crystal; space group; case; theory; result
cubic Ni3Zn intermetallic; Pm-3m; -; BEEF-vdW; net magnetization 0.30 μB per atom
rhombohedral Al2 Ga2 N1 P3; R3m; (11-20)-oriented surface, film 7.3 angstroms in thickness; r2SCAN meta-GGA; "mean nearest-neighbor separation 2.143 Å; z_max − z_min of the slab's atomic positions 6.302 Å; closest atom–atom distance 1.805 Å"